ordered AgIn0.5Ga0.5Se2 (I-4)
functional: r2SCAN+rVV10 shifted to the HSE06 gap
RI (long-wavelength limit): 2.72
ion-clamped dielectric constant: 7.38
refractive index n (λ = 589 nm): 2.94
static electronic birefringence: 0.023
Δn at 589 nm: 0.113
direct absorption edge (α = 1 μm⁻¹): 1.32 eV

NaSnClF2 (P2_1/m)
functional: r2SCAN shifted to the HSE06 gap
RI (long-wavelength limit): 1.80
ion-clamped dielectric constant: 3.22
refractive index n (λ = 589 nm): 1.85
static electronic birefringence: 0.116
Δn at 589 nm: 0.133
Abbe number V_d: 22

NaCaP3O9 (P-1)
functional: r2SCAN shifted to the HSE06 gap
RI (long-wavelength limit): 1.58
ion-clamped dielectric constant: 2.50
refractive index n (λ = 589 nm): 1.59
static electronic birefringence: 0.026
Δn at 589 nm: 0.027
Abbe number V_d: 82

GeTe (Pnma)
functional: r2SCAN+rVV10 shifted to the HSE06 gap
RI (long-wavelength limit): 4.18
ion-clamped dielectric constant: 17.5
refractive index n (λ = 589 nm): 5.36
static electronic birefringence: 0.744
Δn at 589 nm: 2.121
direct absorption edge (α = 1 μm⁻¹): 1.18 eV
experimental value: GeTe (R3m): electronic permittivity = 35 (2e+20 carriers per cm³, p-type); GeTe (distorted rock-salt, R3m): refractive index = 6 (electronic part, low-frequency (long-wavelength) limit)